Computed values

With LDA, we obtain for magnesium- and silicon-codoped wurtzite GaN, with 8.33% and 8.33% of cation sites occupied, respectively (stress-free, one quasi-random Ga40Mg4Si4N48 cell) (remark: not checked against measurements) a stiffened longitudinal acoustic velocity along c of 8.23 km/s. Calculations on wz-GaN:Sc (50 at.% of cations) with Sc in unbroken [0001] columns (stress-free, Ga24Sc24N48 cell) with LDA (remark: not checked against measurements) yield a stiffened longitudinal acoustic velocity along c of 6.72 km/s. With r²SCAN+rVV10, we obtain for wurtzite AlN with Y on 16.7% of the cation sites ((0001) film at -3% biaxial strain, one quasi-random Al40Y8N48 cell) (remark: not checked against measurements) a stiffened longitudinal acoustic velocity along c of 9.73 km/s. Calculations on boron- and yttrium-codoped wurtzite AlN, with 8.33% and 8.33% of cation sites occupied, respectively (stress-free, one quasi-random Al40B4Y4N48 cell) with r²SCAN yield a stiffened longitudinal acoustic velocity along c of 10.07 km/s. Calculations on wz-GaN with a cation-site B concentration of 8.33% ((0001) film at +2% biaxial strain, one quasi-random Ga44B4N48 cell) with LDA (remark: not checked against measurements) yield a stiffened longitudinal acoustic velocity along c of 8.11 km/s. With HSE06, we obtain for boron- and yttrium-codoped wurtzite AlN, with 4.17% and 4.17% of cation sites occupied, respectively (stress-free, one quasi-random Al44B2Y2N48 cell) a stiffened longitudinal acoustic velocity along c of 10.71 km/s. Calculations on wurtzite AlN with In on 41.7% of the cation sites (stress-free, one quasi-random Al28In20N48 cell) with r²SCAN+rVV10 yield a stiffened longitudinal acoustic velocity along c of 8.02 km/s. Calculations on calcium- and hafnium-codoped wurtzite AlN, with 16.7% and 16.7% of cation sites occupied, respectively ((0001) film at +2% biaxial strain, one quasi-random Al32Ca8Hf8N48 cell) with r²SCAN+rVV10 (remark: not checked against measurements) yield a stiffened longitudinal acoustic velocity along c of 7.09 km/s. With r²SCAN, we obtain for wz-Al₀.₈₃Sc₀.₁₇N with a cation-site Lu concentration of 12.5% (stress-free, one quasi-random Al34Sc8Lu6N48 cell) a stiffened longitudinal acoustic velocity along c of 7.88 km/s. Calculations on wurtzite ZnO with Be on 25% of the cation sites ((0001) film at +3% biaxial strain, one quasi-random Zn36Be12O48 cell) with PBEsol (remark: not checked against measurements) yield a stiffened longitudinal acoustic velocity along c of 6.53 km/s. Calculations on strontium- and hafnium-codoped wurtzite AlN, with 8.33% and 8.33% of cation sites occupied, respectively (stress-free, one quasi-random Al40Sr4Hf4N48 cell) with PBEsol yield a stiffened longitudinal acoustic velocity along c of 8.33 km/s. Calculations on wurtzite GaN with Li on 8.33% of the cation sites and Nb on 8.33% of the cation sites (stress-free, one quasi-random Ga40Li4Nb4N48 cell) with HSE06 (remark: not checked against measurements) yield a stiffened longitudinal acoustic velocity along c of 7.11 km/s. Calculations on wurtzite AlN with Ga on 50% of the cation sites (stress-free, one quasi-random Al24Ga24N48 cell) with r²SCAN+rVV10 yield a stiffened longitudinal acoustic velocity along c of 9.35 km/s. With r²SCAN+rVV10, we obtain for wurtzite AlN with Ga on 8.33% of the cation sites (stress-free, one quasi-random Al44Ga4N48 cell) a stiffened longitudinal acoustic velocity along c of 10.82 km/s. Calculations on calcium- and titanium-codoped wurtzite AlN, with 8.33% and 8.33% of cation sites occupied, respectively ((0001) film at +2% biaxial strain, one quasi-random Al40Ca4Ti4N48 cell) with LDA (remark: not checked against measurements) yield a stiffened longitudinal acoustic velocity along c of 9.23 km/s. With LDA, we obtain for wurtzite Zn₀.₆₇Mg₀.₃₃O with substitutional Na on 4.17% of cations, charge-compensated by O vacancies on 2.08% of the O sublattice (stress-free, one quasi-random Zn30Mg16Na2O47 cell) (remark: not checked against measurements) a stiffened longitudinal acoustic velocity along c of 6.63 km/s. With LDA, we obtain for wz-ZnO with a cation-site Be concentration of 4.17% (stress-free, one quasi-random Zn46Be2O48 cell) (remark: not checked against measurements) a stiffened longitudinal acoustic velocity along c of 6.69 km/s. Calculations on Sn-doped wurtzite ZnO with Sn on 4.17% of cation sites and charge-compensating vacancies on 4.17% of cation sites (stress-free, one quasi-random Zn44Sn2O48 cell) with PBEsol (remark: not checked against measurements; the gap is narrow, which makes responses unsure) yield a stiffened longitudinal acoustic velocity along c of 5.75 km/s. With r²SCAN+rVV10, we obtain for wz-AlN with a cation-site In concentration of 4.17% (stress-free, one quasi-random Al46In2N48 cell) a stiffened longitudinal acoustic velocity along c of 10.74 km/s. With LDA, we obtain for calcium- and zirconium-codoped wurtzite AlN, with 8.33% and 8.33% of cation sites occupied, respectively ((0001) film at -2% biaxial strain, one quasi-random Al40Ca4Zr4N48 cell) (remark: not checked against measurements) a stiffened longitudinal acoustic velocity along c of 9.70 km/s. Calculations on beryllium- and germanium-codoped wurtzite AlN, with 4.17% and 4.17% of cation sites occupied, respectively (stress-free, one quasi-random Al44Be2Ge2N48 cell) with r²SCAN+rVV10 yield a stiffened longitudinal acoustic velocity along c of 10.98 km/s. With r²SCAN, we obtain for magnesium- and hafnium-codoped wurtzite AlN, with 16.7% and 16.7% of cation sites occupied, respectively ((0001) film at +2% biaxial strain, one quasi-random Al32Mg8Hf8N48 cell) (remark: not checked against measurements) a stiffened longitudinal acoustic velocity along c of 7.41 km/s. Calculations on wurtzite GaN with In on 33.3% of the cation sites ((0001) film at +1% biaxial strain, one quasi-random Ga32In16N48 cell) with r²SCAN (remark: not checked against measurements) yield a stiffened longitudinal acoustic velocity along c of 7.03 km/s. With LDA, we obtain for wurtzite Al0.75Sc0.25N with Y on 16.7% of the cation sites ((0001) film at +1% biaxial strain, one quasi-random Al28Sc12Y8N48 cell) (remark: not checked against measurements) a stiffened longitudinal acoustic velocity along c of 7.81 km/s. Calculations on magnesium- and titanium-codoped wurtzite AlN, with 25% and 25% of cation sites occupied, respectively (stress-free, one quasi-random Al24Mg12Ti12N48 cell) with r²SCAN+rVV10 yield a stiffened longitudinal acoustic velocity along c of 8.63 km/s. With r²SCAN+rVV10, we obtain for wz-Al₀.₇₅Sc₀.₂₅N with a cation-site In concentration of 4.17% (stress-free, one quasi-random Al34Sc12In2N48 cell) a stiffened longitudinal acoustic velocity along c of 9.10 km/s. Calculations on wz-Al₀.₈₃Sc₀.₁₇N with a cation-site Gd concentration of 2.08% (stress-free, one quasi-random Al39Sc8GdN48 cell) with r²SCAN+rVV10 yield a stiffened longitudinal acoustic velocity along c of 9.55 km/s. With r²SCAN+rVV10, we obtain for wurtzite Al₀.₆₇Sc₀.₃₃N with 4.17% of the anions replaced by P (stress-free, one quasi-random Al32Sc16P2N46 cell) a stiffened longitudinal acoustic velocity along c of 9.01 km/s. With PBEsol, we obtain for wurtzite Al₀.₆₇Sc₀.₃₃N with substitutional Ca on 6.25% of cations, charge-compensated by N vacancies on 2.08% of the N sublattice (stress-free, one quasi-random Al29Sc16Ca3N47 cell) a stiffened longitudinal acoustic velocity along c of 8.32 km/s. With r²SCAN+rVV10, we obtain for wz-AlN with a cation-site Er concentration of 33.3% (stress-free, one quasi-random Al32Er16N48 cell) a stiffened longitudinal acoustic velocity along c of 6.77 km/s. Calculations on wurtzite AlN with Mg on 12.5% of the cation sites and Ti on 12.5% of the cation sites (stress-free, one quasi-random Al36Mg6Ti6N48 cell) with PBEsol yield a stiffened longitudinal acoustic velocity along c of 9.35 km/s. With HSE06, we obtain for wz-AlN:La (25 at.% of cations) with La in unbroken [0001] columns (stress-free, Al36La12N48 cell) a stiffened longitudinal acoustic velocity along c of 8.40 km/s.